Calculated properties

With rev-vdW-DF2//r2SCAN+rVV10, we obtain for the ligand transfer F* + BCl3 → Cl* + BFCl2, which hands Cl to a top Hf atom (originally bonded to 5 F and 3 O; already with 2 Cl in place of as many F; already 2.8 Å from its original site) on surface-fluorinated monoclinic HfO2(-111) (F coverage: 18.3 atoms/nm²) (1.31 nm² supercell) (remark: r2SCAN+rVV10 missed its lab check on barriers; a higher saddle may lie on the way; other bonds change too; the starting surface has a lower form; the surface is metastable, as it has a lower form) an activation barrier (from the adsorbed state) of 0.14 eV and an overall barrier (largest rise from any state to a later one, desorption included) of 0.85 eV. With r2SCAN ΔSCF on HSE06 geometries, we obtain for a Si atom (bonded to 4 O at 1.63 to 1.64 Å; 5.1 Å into the amorphous SiO2 from the interface at the Si face (0001) of 4H-SiC) in a stack of SiO2 on the polar faces of 4H-SiC (model 4) (remark: atoms' shifts narrowly missed their lab check; one small model of the interface; the frozen core made Si's shifts 12% too large in test molecules; includes this model's interface dipole) a core-level Si 2p binding-energy shift (relative to the mean line inside the 4H-SiC) of 3.12 eV. With rev-vdW-DF2, we obtain for H2 adsorbed on Ni/Si-terminated NiSi(111) (remark: this method missed its lab check on binding energies) a harmonic free energy of adsorption at 10 Pa (200 °C) of 0.58 eV, a harmonic free energy of adsorption at 10 Pa (300 °C) of 0.70 eV and a harmonic free energy of adsorption at 10 Pa (400 °C) of 0.82 eV. With transition-state theory on rev-vdW-DF2//r2SCAN+rVV10, we obtain for H2O adsorbed on a full inhibitor layer of acetylacetone (enol) (bound by Hacac → C5H7O2* + ½ H2; 2.5 per nm²) on clean (0001) surface of ruthenium (in-plane cell area 1.57 nm², pressure of the gas 10 Pa) (remark: r2SCAN+rVV10 missed its lab check on layers' densities and losses) a log10 of the equilibrium fractional coverage by the intact molecule, ignoring reactions (250 °C) of -8.8. Calculations on the (Ge_Si + O_i) complex in low quartz (SiO2) (charge -1, spin 1/2, about C1 symmetry, nucleus: O with 1 Si at 1.79 Å, 1 Ge at 1.81 Å and 1 O at 2.04 Å, part of the defect, 2.04 Å from the atom with the most spin) with DFT-HSE06 yield an isotropic ¹⁷O hyperfine coupling a of -9.33 MHz, an axial ¹⁷O hyperfine coupling b (A∥ = a + 2b) of -81.9 MHz, a quadrupole coupling eQVzz/h of ¹⁷O of 7.30 MHz, a field-gradient asymmetry η of 0.89, a net spin on the atom (in its Voronoi cell) of 0.476 electrons and a net s spin on the atom (in its PAW sphere) of 0.005 electrons. With scalar-relativistic r2SCAN, we obtain for the Se–Y pair (neutral atoms, isolated) (energetically lowest electronic state obtained) a highest occupied orbital energy (0.3 Å apart) of -3.35 eV, a highest occupied orbital energy (0.35 Å apart) of -3.35 eV, a highest occupied orbital energy (0.4 Å apart) of -3.24 eV, a highest occupied orbital energy (0.45 Å apart) of -2.95 eV, a highest occupied orbital energy (0.5 Å apart) of -3.20 eV and a highest occupied orbital energy (0.6 Å apart) of -4.43 eV. Calculations on a bilayer of α-In2Se3 (fourfold side up) on α-In2Se3 (fourfold side down) sliding from AbBcA BcAaB to AbBcA CaBbC stacking (stacking sequence read from the bottom up, capital letters denote anions) with optB86b-vdW (remark: not checked against measurements) yield a lattice constant (fixed at the lone layer's) of 4.047 Å. Calculations on H interstitial in 2:1:3 (In:Ga:Zn) amorphous In-Ga-Zn oxide with HSE06 (relaxed in HSE06) (remark: a learned potential made the glass; not checked against measurements; only 10 of 28 sites gave a value; in r2SCAN it would probably ionise first at some sites; a larger cell would probably lower r2SCAN's barrier at most sites) yield a standard deviation over sites of the lowest single-hop barrier (charge -1, from H on metal to a hydroxyl) of 0.32 eV. With HISS, we obtain for the O-site F dopant in a-InGaZnO4 (3 K/ps quench) (oxygen site, original nearest neighbors: Zn 1.97 Å, In 2.10 Å, In 2.27 Å, In 2.45 Å) (remark: a learned potential made the glass; not checked against measurements; one site in one model; includes a lasting rearrangement of the glass) a transition level below conduction band (+1/-1) of -0.23 eV. Calculations on Se_Si in FeSi-type RuSi (P213, cubic) with DFT-HSE06 (remark: a further charge may be stable; this method missed its lab check) yield a highest stable charge of 2 e and a lowest stable charge of 0.00 e. Calculations on splitting of chemisorbed AlBrCl2 into adsorbed AlCl2 and a bromine adatom on Al-terminated Al3Ti(110) with r2SCAN+rVV10//rev-vdW-DF2 (remark: the same calculation in rev-vdW-DF2 missed its lab check) yield an activation barrier from the adsorbed reactant of 0.19 eV and an energy of the transition state relative to the gas-phase reactant of -2.01 eV. Calculations on face-centered cubic Cu(111) coated with a thin melt-quenched SiOCH film (overlayer of 62 atoms/nm², configurational average (n = 2), 89 Å² surface supercell) with DFT-r2SCAN (remark: a learned potential made the layer) yield a mean Cu-H bond length between added atoms and the substrate of 1.71 Å, a mean Cu-O bond length between added atoms and the substrate of 2.23 Å and a mean Cu-Si bond length between added atoms and the substrate of 2.54 Å. With r2SCAN+rVV10, we obtain for the reaction B-O + HF → B-F + H-O of one molecule with one B-O bond in borophosphosilicate glass with a 3:2:14 molar ratio of boron to phosphorus to silicon (model composition Si28B6P4O75) (unreacted molecule beside a typical bond of length 1.36 Å, where the B under attack has 3 O neighbors and the departing O has 1 B and 1 Si, at 124° to the bond) (remark: the glass is a bond-switching model) a Bader charge of the attacked B of 2.43 e, a Bader charge of the leaving O of -1.62 e, a Bader charge of the molecule's F of -0.79 e and a Bader charge of the transferred H of 0.76 e. Calculations on the reaction Mg(C5H5)2(g) + H* → MgC5H5* + C5H6(g) (exchange with a surface group; the molecule's C atom bonds to the surface group's H atom, and the rest of the molecule stays on the surface) at a surface P atom on H-covered, 2×2-reconstructed InP(001) surface (one H adsorbed on each dimer, 1.39 nm² slab cell) with rev-vdW-DF2//r2SCAN+rVV10 (remark: not checked against measurements) yield an adsorption energy before reaction (negative if bound) of -0.79 eV, a reaction energy (from the separated reactants to the separated products) of 0.09 eV, a reaction energy (from the separated reactants to the adsorbed products, before desorption) of -0.32 eV and a desorption energy of the gaseous product of 0.41 eV. Calculations on polar o-ZrO2 with 12.5% of the cations replaced by Y and 3.12% of the O sites left vacant as compensation (one Zr28Y4O62 quasi-random supercell as a single-domain (001) film, equibiaxial strain of +2%, Voigt axes set with 1 on the long axis and 3 on the polarization vector counted from the fluorite structure) with DFT (LDA) (remark: not checked against measurements; a more distorted form of the stress-free polar phase is lower) yield a piezoelectric constant e33 of -1.77 C/m², a piezoelectric constant e31 of -1.02 C/m², a piezoelectric constant e32 of -1.23 C/m², a piezoelectric constant e15 of -0.14 C/m² and a piezoelectric constant e24 of 0.64 C/m². Calculations on MoO2I2(a) → MoOI2(a) + O(a) on the Mo(321) facet with harmonic transition-state theory on rev-vdW-DF2 (remark: this method missed its lab check on barriers; a bond is so stretched that an adsorbate may be little more than its pieces; it probably has a faster way to split; further bonds break past the saddle) yield a log10 of the backward rate constant in s⁻¹ (300 °C, per site at unit coverages) of 4.6. With binary-encounter-Bethe (BEB) theory on Hartree-Fock orbitals with an ωB97M-V threshold, we obtain for gaseous Si(SiH3)2 (name: bis(silyl)silicon) (remark: not checked against measurements) an electron-impact ionization rate coefficient (Maxwellian electrons, kT = 2 eV) of 7.3e-16 m³/s, an electron-impact ionization rate coefficient (Maxwellian electrons, kT = 3 eV) of 4.8e-15 m³/s, an electron-impact ionization rate coefficient (Maxwellian electrons, kT = 5 eV) of 2.6e-14 m³/s and an electron-impact ionization rate coefficient (Maxwellian electrons, kT = 10 eV) of 1.1e-13 m³/s. With r2SCAN+rVV10, we obtain for Zn and Ge co-doped wurtzite AlN (16.7% and 16.7% of cation sites, respectively) (0 GPa, Al32Zn8Ge8N48 quasirandom supercell, single configuration) a static permittivity perpendicular to c (at fixed strain) of 8.70 and a static permittivity along c (at fixed strain) of 9.82. Calculations on gaseous SiFBr⁻ (doublet, anion of: bromofluorosilylene) with ωB97X-D3(BJ) yield a Hirshfeld charge on the Si atom of -0.29 e, a Hirshfeld charge on the F atom of -0.30 e, a Hirshfeld charge on the Br atom of -0.41 e, a Hirshfeld spin population on the Si atom of 0.86, a Hirshfeld spin population on the F atom of 0.06 and a Hirshfeld spin population on the Br atom of 0.08. With detailed balance with unit sticking on rev-vdW-DF2, we obtain for BH3 adsorbed on Ir(211) (remark: this method missed its lab check on binding energies; some starts fell apart, so it may be short-lived) a log10 of the desorption rate constant in s⁻¹ (200 °C) of -9.8, a log10 of the desorption rate constant in s⁻¹ (300 °C) of -5.3 and a log10 of the desorption rate constant in s⁻¹ (400 °C) of -2.1. Calculations on Br⁻ production by DEA to gas-phase BHBr with BH as the neutral fragment with CCSD(T)//ωB97X-D3(BJ) (remark: not checked against measurements) yield a thermochemical threshold energy at 0 K of 0.23 eV. Calculations on an O atom (bonded to 4 In and 1 Ga; 3.06 Å from the defect) at interstitial H (charge -1; as H on metal; nearest metals Zn at 1.6 Å, In at 2.1 Å, Ga at 2.7 Å, In at 2.8 Å and In at 3.3 Å) in a-In–Ga–Zn–O with cation ratio In:Ga:Zn = 2:2:1 with HSE06 on r2SCAN geometries (remark: such values missed their lab check; a learned potential made the glass; usually not the lowest form at this charge; includes a lasting rearrangement of the glass) yield a quadrupole coupling C_Q of ¹⁷O of 2.26 MHz. Calculations on a Zn atom (neighbours O at 1.98, 2.02, 2.07 and 2.11 Å; H at 1.78 Å; nearest metal Zn at 2.94 Å; 1.78 Å from the defect) at interstitial H (charge 0; as H on metal; nearest metals Zn at 1.7 Å, Zn at 1.8 Å, Zn at 3.1 Å, Zn at 3.3 Å and Ga at 3.3 Å) in amorphous GaZnO_x (Ga/Zn = 1/5) with DFT-r2SCAN (remark: a learned potential made the glass; the structure isn't a minimum in HSE06; this form is never the stable one in HSE06) yield a net s spin on the atom (in its PAW sphere) of -0.009 electrons, a net p spin on the atom (in its PAW sphere) of -0.006 electrons and a net d spin on the atom (in its PAW sphere) of 0.060 electrons. Calculations on the reaction PH3(g) → PH2* + H* (dissociative adsorption) at two neighbouring rebonded atoms at a step's foot (bare Si and bare Si) on clean Si(001)-2x1, rebonded SB-stepped (4.73 nm² supercell) with rev-vdW-DF2//r2SCAN+rVV10 (remark: not checked against measurements; other bonds change too; the steps were kept buckled, though a level form with spins is lower in some methods) yield an adsorption energy before reaction (negative if bound) of -1.17 eV. With rev-vdW-DF2, we obtain for CH3CH adsorbed on Mo/N-terminated β-Mo2N(001) a net Bader charge on the adsorbate of -0.79 e, a work function change on adsorption (one adsorbate per 1.08 nm²) of -0.31 eV and a highest harmonic wavenumber of the adsorbate of 2963 cm-1. Calculations on Ba substitutional at the Mo site of freestanding single-layer 2H-MoS2 with DFT-HSE06 (remark: the same atoms are lower as another defect; a lower bound, as the guest's own compounds aren't counted; not checked against measurements) yield a formation energy when neutral (Mo-rich, with Ba from bcc Ba) of 6.21 eV and a formation energy when neutral (S-rich, with Ba from bcc Ba) of 3.29 eV. Calculations on manganese cluster (n = 4) on a bare TiN(111) substrate with an titanium-terminated surface (putative global minimum, unreacted with the surface) with RPBE (remark: the same calculation in r2SCAN+rVV10 missed its lab check; the slab's magnetism may be an artefact) yield a binding energy per atom against free atoms (positive if bound) of 2.96 eV and an energy to split into adsorbed clusters of 2 and 2 atoms of 0.91 eV. Calculations on an adlayer of CHC on N-terminated ε-TaN(10-11) (1.12 nm² cell) with optB88-vdW//rev-vdW-DF2 (remark: not checked against measurements) yield a mean formation energy per adsorbate (7.1 per nm², against CH4(g) and H2(g)) of 3.06 eV. With HSE06 on r2SCAN geometries, we obtain for substitutional As on the C site at the (4,2) single Shockley stacking fault on the (0001) plane in SiC (P63mc, hexagonal) (6H polytype, Zhdanov notation read towards the Si face, charge state +1) (remark: not checked against measurements) a segregation energy (on the site nearest the fault plane, negative if bound, from the side of the polar fault on which the guest's energy is lower) of 0.100 eV and a segregation energy (on the lowest site near the fault, negative if bound, from the side of the polar fault on which the guest's energy is lower) of -0.031 eV. With ωB97M-V//ωB97X-D3(BJ), we obtain for the dissociation of rearranged AsS2⁺ into AsS and S⁺ in the gas phase (remark: not checked against measurements) a dissociation energy at 0 K of 5.20 eV. With PW6B95-D3(BJ)//ωB97X-D3(BJ), we obtain for Pt(CH3)2(CO)2 + AlCl3 → Pt(CH3)Cl(CO)2 + Al(CH3)Cl2 (gas-phase ligand exchange) (remark: not checked against measurements; the saddle lies below the separated products) an activation enthalpy at 298 K (from separated reactants, singlet path) of -0.1 kJ/mol. With vdW-DF2, we obtain for Al(CH3)2Cl/RuAl(110) (clean surface) (1.00 intact molecules per nm²) (remark: the same calculation in r2SCAN+rVV10 missed its lab check; counts from the monomer, though the vapour can be largely dimers; at best metastable, as a reacted form is lower in r2SCAN+rVV10) an adsorption energy (negative if bound) of -1.04 eV.